First-principles data

dicesium manganese tetrachloride (Cs2MnCl4) in C2/m, neutral native Mn interstitial (Mn_i), 28-atom cell by PBEsol → largest shift of a host atom 1.185 Å
Nb2Ta4HfC7 in P-1, neutral H interstitial (H_i), 28-atom cell by r²SCAN → largest shift of a host atom 0.159 Å
InNH5OF4 in P-1, neutral F monovacancy (VF) (site 1 of 4), 24-atom cell by HSE06 → largest shift of a host atom 0.304 Å
CaMgSb2 in Pmmn, neutral H interstitial, 32-atom cell by PBEsol (remark: doubtful: the cells may differ in a second way, such as a distortion that only some of them made, so their differences needn't come from the stated change) → largest shift of a host atom 0.186 Å
AgAsO3 in R-3, neutral native As interstitial (As_i), 30-atom cell by r²SCAN → largest shift of a host atom 1.860 Å
Sc5SbBi4 in Immm, neutral Cu interstitial (Cu_i), 30-atom cell by r²SCAN → largest shift of a host atom 0.137 Å
NiScF5 in C2/c, neutral He interstitial (He_i), 28-atom cell by r²SCAN (remark: not the ground state) → largest shift of a host atom 0.189 Å
ordered CdSe0.75Te0.25 in Amm2, neutral native Se interstitial (Se_i), 32-atom cell by r²SCAN → largest shift of a host atom 1.220 Å
ZrTa2C3 in Immm, neutral B interstitial, 30-atom cell by r²SCAN → largest shift of a host atom 0.451 Å
GeSi13 in C2, neutral H interstitial (H_i), 56-atom cell by PBEsol → largest shift of a host atom 0.484 Å
Al4Ga4NP7 in Cm, neutral O interstitial (O_i), 32-atom cell by r²SCAN → largest shift of a host atom 0.545 Å
Mo2Ge3 in C2/m, neutral native Ge interstitial (Ge_i), 30-atom cell by r²SCAN → largest shift of a host atom 0.594 Å
Al5Fe3 in P4/mmm, neutral Al monovacancy (VAl) (site 3 of 3), 32-atom cell by PBEsol → largest shift of a host atom 0.298 Å
ScLaC in Pmmn, neutral native Sc interstitial (Sc_i), 36-atom cell by r²SCAN (remark: doubtful: the result may have an error that comes from the set-up or the analysis) → largest shift of a host atom 2.787 Å
CuY3Mg3Ge2 in P-62m, neutral H interstitial (H_i), 27-atom cell by r²SCAN → largest shift of a host atom 0.111 Å
GaAg14Ge in Amm2, neutral N interstitial (N_i), 32-atom cell by r²SCAN → largest shift of a host atom 0.256 Å
HfCu2Ba2S5 in C2/m, neutral S monovacancy (VS) (next to 1 Cu), 30-atom cell by r²SCAN → largest shift of a host atom 0.629 Å
AlInMg3O6 in R3m, neutral native Mg interstitial (Mg_i), 33-atom cell by r²SCAN → largest shift of a host atom 1.037 Å
FrMnBr3 in P63/mmc, neutral Mn interstitial, 30-atom cell by r²SCAN (remark: not the ground state) → largest shift of a host atom 0.635 Å
ordered Ba0.8Sr0.2Te in R-3m, neutral F interstitial (F_i), 30-atom cell by r²SCAN → largest shift of a host atom 0.365 Å
rubidium bisulfide (RbHS) in Cmcm, neutral native S interstitial (S_i), 24-atom cell by r²SCAN → largest shift of a host atom 1.632 Å
IrCoSi4 in P4/mmm, neutral native Co interstitial (Co_i), 24-atom cell by r²SCAN → largest shift of a host atom 0.111 Å